Simulation summary

Pd3InSn2 [Cmcm] by r²SCAN -> nearest neighbours (Pd–Sn) 2.73 Å, nearest neighbours (Pd–In) 2.76 Å